Calculated properties

| crystal | symmetry | case | functional | remark | result |
|---|---|---|---|---|---|
| a-Ga-Zn-O (Ga:Zn = 1:1) containing an Cl_i defect | - | at a site where it rests at charge -1 as a chloride ion, with Cl bonded to Zn at 2.49 Å, Zn at 2.54 Å, Zn at 2.54 Å, Zn at 2.66 Å, Fermi level at the conduction band minimum, against ½Cl2 | r²SCAN | a learned potential made the glass; not checked against measurements; one site in one model; includes a lasting rearrangement of the glass | formation energy (charge -1) -1.11 eV |
| molybdenum–technetium neutral-atom pair in isolation | - | lowest electronic state found, relative to the separate atoms | scalar-relativistic ωB97M-V | not checked against measurements | interaction energy (0.7 Å apart) 877.9 eV; interaction energy (0.8 Å apart) 519.4 eV; interaction energy (0.9 Å apart) 302.6 eV; interaction energy (1 Å apart) 176.7 eV; interaction energy (1.1 Å apart) 103.4 eV; interaction energy (1.2 Å apart) 59.77 eV |
| Ba5Al5Pb | P-6m2, No. 187 | r2SCAN structure | GGA-PBEsol | - | product ρλ of resistivity and mean free path (constant mean free path, along a) 44.7 ×10⁻¹⁶ Ω m²; product ρλ of resistivity and mean free path (constant mean free path, along c) 36.3 ×10⁻¹⁶ Ω m²; product ρλ of resistivity and mean free path (constant mean free path, from the conductivity's mean over directions) 41.5 ×10⁻¹⁶ Ω m² |
| unpassivated silicon (100) in the p(2×2) tilted-dimer structure | - | C atom (bonded to F and 2 C, and to Si of the surface; one of 2 alike) of intact adsorbed hexafluorobutadiene, coverage 0.85 per nm² | PBEsol ΔSCF on r2SCAN+rVV10 geometries | not checked against measurements | core-level C 1s binding-energy shift (relative to C bonded to 2 C and F in gaseous C4F6) -2.90 eV |
| amorphous In-Ga-Zn oxide (In:Ga:Zn = 3:2:1) | - | O atom (bonded to 1 In, 2 Ga and 1 Zn; 2.80 Å from the defect) at an O vacancy holding one H (charge -1; as H on metal; the missing O was bonded to 2 In, 1 Ga and 1 Zn; nearest metals Ga at 2.1 Å, In at 2.1 Å, Zn at 2.4 Å, In at 2.5 Å and In at 3.6 Å) | r²SCAN | such values missed their lab check; a learned potential made the glass; metals trap two of the electrons, and in HSE06 such forms are almost never as stable as charge +1; includes a lasting rearrangement of the glass | quadrupole coupling C_Q of ¹⁷O 3.28 MHz; field-gradient asymmetry η 0.47 |
| gas-phase dissociation PH2(NHtBu) → PH2 + NHtBu | - | - | ωB97M-V//ωB97X-D3(BJ) | not checked against measurements | bond dissociation energy at 0 K 3.10 eV |
| the gas-phase dissociative electron attachment e⁻ + YCl3(AsH3) → YCl3⁻ + AsH3 | - | - | PBE0-D3(BJ)//ωB97X-D3(BJ) | not checked against measurements | thermochemical threshold energy at 0 K -0.79 eV |
| c-BN | - | Sb at the B position (SbB) | r2SCAN with HSE06 band edges | an unsure finite-size correction; such peaks were too low in GaN | emission peak if radiative (hole capture at charge +1) 2.96 eV |